First-principles data

crystal; symmetry; functional; result
Cs2Pu3O8(TeO3)2; P-1, No. 2; r2SCAN+U; "sizes of spin moments (with spin-orbit coupling, Pu) 1.56 μB; net spin moment (with spin-orbit coupling) 5.62 μB per formula unit"
Am4Pd3Au; Pmm2, No. 25; r2SCAN; "sizes of spin moments (with spin-orbit coupling, Am) 6.20 μB; net spin moment (with spin-orbit coupling) 27.21 μB per formula unit"
Cs2NpSnTe4; P2/m, No. 10; r2SCAN+rVV10; sizes of spin moments (with spin-orbit coupling, Np) 3.19 μB
HfMnAs2; P-6m2, No. 187; r2SCAN; sizes of spin moments (with spin-orbit coupling, Mn) 3.85 μB
BaRhBiAs; P4/nmm, No. 129; r2SCAN+rVV10; "sizes of spin moments (with spin-orbit coupling, Rh) 0.45 μB; net spin moment (with spin-orbit coupling) 0.61 μB per formula unit"
MnSbSe2Br; Pnma, No. 62; r2SCAN+rVV10; sizes of spin moments (with spin-orbit coupling, Mn) 4.37 μB
MgPuF5; C2/c, No. 15; r2SCAN+U; sizes of spin moments (with spin-orbit coupling, Pu) 4.20 μB
KZn2PuCl8; R-3, No. 148; r2SCAN+rVV10; "sizes of spin moments (with spin-orbit coupling, Pu) 4.56 μB; net spin moment (with spin-orbit coupling) 4.86 μB per formula unit"
MnCrSnO6; P4_2nm, No. 102; r2SCAN+U; "sizes of spin moments (with spin-orbit coupling, Mn) 2.61 μB; sizes of spin moments (with spin-orbit coupling, Cr) 1.75 μB"
Ti2CrNiIr2Ga2; P-4m2; r2SCAN; "sizes of spin moments (with spin-orbit coupling, Ti) 0.28 μB; sizes of spin moments (with spin-orbit coupling, Cr) 2.31 μB; sizes of spin moments (with spin-orbit coupling, Ni) 0.61 μB; net spin moment (with spin-orbit coupling) 1.05 μB per formula unit"
NiHf3S6; R-3; r2SCAN; sizes of spin moments (with spin-orbit coupling, Ni) 0.71 μB
MoCrPt6; P4/mmm, No. 123; r2SCAN; "sizes of spin moments (with spin-orbit coupling, Mo) 0.82 μB; sizes of spin moments (with spin-orbit coupling, Cr) 3.40 μB; net spin moment (with spin-orbit coupling) 4.61 μB per formula unit"